Simulation summary

According to r2SCAN+rVV10, O-deficient, Tm-doped monoclinic HfO2 (P21/c), 12.5% of cation sites holding Tm and 3.12% of O sites empty for charge neutrality (zero pressure, one Hf28Tm4O62 SQS) (remark: not checked against measurements) has a Hill bulk modulus of 192 GPa and a Hill shear modulus of 94 GPa.

According to r2SCAN+rVV10, Cd-doped polar orthorhombic HfO2 (Pca2₁) with Cd on 6.25% of cation sites and charge-compensating vacancies on 3.12% of O sites (zero pressure, one Hf30Cd2O62 SQS) (remark: not checked against measurements) has a Hill bulk modulus of 215 GPa and a Hill shear modulus of 105 GPa.